ThNi$_{3}$ [P6$_{3}$/mmc]
functional: r2SCAN
B$_{0}$: 130 GPa

CsNaBa2Hg2Se2S2F2 [C2/m]
functional: r2SCAN+rVV10
B$_{0}$: 38 GPa

RbLiZnS2 [I-4m2]
functional: r2SCAN+rVV10
B$_{0}$: 36 GPa

MgPd5Te [P4/mmm]
functional: PBEsol
B$_{0}$: 146 GPa

In$_{6}$AsP$_{5}$ [P3m1]
functional: r2SCAN+rVV10
B$_{0}$: 68 GPa

SrY$_{11}$Zn$_{2}$Se$_{10}$ [P4/nmm]
functional: r2SCAN
B$_{0}$: 73 GPa

Mo$_{3}$ReSi$_{8}$ [P4/mmm]
functional: r2SCAN
B$_{0}$: 225 GPa

PdGaF$_{7}$ [P$\bar{1}$]
functional: r2SCAN+rVV10
B$_{0}$: 41 GPa

SrCaYRuO$_{6}$ [Pc]
functional: r2SCAN
B$_{0}$: 150 GPa

MoF$_{3}$ [Pm$\bar{3}$m]
functional: r2SCAN+U+rVV10
B$_{0}$: 104 GPa

TlCa3InTe4 [P3m1]
functional: r2SCAN
B$_{0}$: 29 GPa

Ca$_{2}$Ni$_{5}$O$_{12}$ [P$\bar{1}$]
functional: r2SCAN+U+rVV10
B$_{0}$: 123 GPa

ordered Ga$_{1.5}$Al$_{0.5}$O$_{3}$ [P$\bar{1}$]
functional: r2SCAN
B$_{0}$: 188 GPa

Hf2Ni2AlSb [I-42d]
functional: r2SCAN
B$_{0}$: 139 GPa

Ba$_{3}$MgSn$_{3}$ [Pmmn]
functional: r2SCAN
B$_{0}$: 30 GPa

Na$_{5}$Ca$_{7}$Co$_{4}$N$_{12}$ [Pm]
functional: r2SCAN
B$_{0}$: 74 GPa

Na$_{4}$Si$_{3}$B$_{3}$O$_{12}$I [P$\bar{4}$3n]
functional: r2SCAN+rVV10
B$_{0}$: 103 GPa

Dy$_{2}$Ge$_{3}$O$_{9}$ [P$\bar{1}$]
functional: r2SCAN
B$_{0}$: 151 GPa

CsPd14AgBS2 [P1]
functional: PBEsol
B$_{0}$: 72 GPa

ZrTaBC [Cmcm]
functional: r2SCAN
B$_{0}$: 257 GPa

SrPbS$_{2}$ [P4/mmm]
functional: r2SCAN+rVV10
B$_{0}$: 57 GPa

rhombohedral Ga4 Hf2 N10 Na1 Sc3 [R3m]
functional: r2SCAN
B$_{0}$: 173 GPa

MnZn$_{5}$In$_{11}$AlSn$_{6}$Sb$_{24}$ [P1]
functional: r2SCAN+rVV10
B$_{0}$: 48 GPa

BeIn$_{2}$S$_{4}$ [I$\bar{4}$]
functional: r2SCAN+rVV10
B$_{0}$: 48 GPa